Computed values

With transition-state theory on RPBE//r²SCAN+rVV10, we obtain for the reaction Ge2H6(g) → Ge2H5* + H* (dissociative adsorption) at two neighbouring rebonded atoms at a step's foot (bare Si and bare Si) on clean Si(001)-2×1 with rebonded SB steps (4.73 nm² cell) (remark: r2SCAN+rVV10 missed its lab check on barriers; the steps were kept buckled, though a level form with spins is lower in some methods) a log10 of the number of barrier crossings per second per free site from the gas at 1 Torr, 800 °C of 0.0 and a log10 of the number of barrier crossings per second per free site from the gas at 1 Torr, 1000 °C of 0.3.
With transition-state theory on RPBE//r²SCAN+rVV10, we obtain for the ligand transfer F* + In(CH3)3 → CH3* + InF(CH3)2, which hands CH3 to a top Si atom (originally bonded to 3 O and 1 F) on α-cristobalite SiO2(101) with 4.9 F atoms per nm² (surface unit cell of 1.63 nm²) (remark: r2SCAN+rVV10 missed its lab check on barriers) a common logarithm of the reaction frequency per free site in s⁻¹ at 150 °C, gas supplied at 1 Torr of -19.4, a common logarithm of the reaction frequency per free site in s⁻¹ at 250 °C, gas supplied at 1 Torr of -15.9 and a common logarithm of the reaction frequency per free site in s⁻¹ at 350 °C, gas supplied at 1 Torr of -13.4.